Calculated properties

r²SCAN run on CuLa2Mg4Ni in Amm2 finished: DOS at EF = 0.46 per eV per atom
r²SCAN run on B3Ba3F5O9Sr4 in P6_3mc finished: n(Ba 5p) per atom summed over filled states = 5.9, DOS-weighted average of E − E_VBM over occupied Ba 5p states = -10.89 eV, n(B 2p) per atom summed over filled states = 1.1, DOS-weighted average of E − E_VBM over occupied B 2p states = -3.83 eV, n(O 2p) per atom summed over filled states = 5.1, DOS-weighted average of E − E_VBM over occupied O 2p states = -2.15 eV
r²SCAN run on AlAu3CaSn in C2/c finished: PDOS(EF) of calcium 3d orbitals per eV per atom of Ca = 0.25, PDOS(EF) of gold 5d orbitals per eV per atom of Au = 0.054, PDOS(EF) of aluminum 3p orbitals per eV per atom of Al = 0.23, PDOS(EF) of tin 5s orbitals per eV per atom of Sn = 0.053, PDOS(EF) of tin 5p orbitals per eV per atom of Sn = 0.52
r²SCAN run on Pd3Sn in Pmmn finished: reflectivity at 450 nm = 52 %, reflectivity at 550 nm = 55 %, reflectivity at 633 nm = 59 %, reflectivity at 650 nm = 60 %
r²SCAN run on AlBa2Cu2F12 in P-1 finished: hole effective mass along [100] = 5.3 m0
r²SCAN+rVV10 run on AgAlHg2Se4 in I-42m finished: m* of holes parallel to the (001) plane = 1.1 m0, mh* along c = 1.1 m0
r²SCAN run on Co2TaTi in P4/mmm finished: m(Ti) = -0.17 μ_B, m(Ta) = 0.16 μ_B, m(Co) = 1.54 μ_B
r²SCAN+rVV10 run on Rb3K3Se4S2 in P-62m finished: E_hull = 13 meV/atom, cohesive energy of the solid = 2.96 eV per atom, density = 3.00 g cm⁻³
r²SCAN run on Au2Ga2YZn in P-3m1 finished: mean Bader effective charge QB of Y = 1.76 e, mean Bader effective charge QB of Au = -1.23 e, mean Bader effective charge QB of Zn = 0.42 e, mean Bader effective charge QB of Ga = 0.14 e
HSE run on Ag3CuF8Li3 in C2/m finished: calculated energy gap = 3.59 eV
r²SCAN+rVV10 run on BrCl5Cs2Re in I4mm finished: Re-site μ_spin magnitude (incl. SOC) = 1.79 μ_B
r²SCAN run on InNi2Ta in P4/mmm finished: absorptive part ε2 of the interband dielectric function averaged from 800 to 2500 nm = 21
HSE run on Br6LuNa3 in P-31c finished: calculated energy gap = 5.83 eV
r²SCAN run on Si6V5W5 in Amm2 finished: elastic stiffness C11 = 450 GPa, elastic stiffness C12 = 125 GPa, elastic stiffness C13 = 135 GPa, elastic stiffness C22 = 462 GPa, elastic stiffness C23 = 162 GPa, elastic stiffness C33 = 481 GPa
r²SCAN+rVV10 run on O8S2Si in C2/m finished: E_hull = 96 meV/atom, cohesive energy of the solid = 4.69 eV per atom, density = 2.82 g cm⁻³
r²SCAN run on Cs2F6TlY in Fm-3m finished: heat of formation = -3.34 eV per atom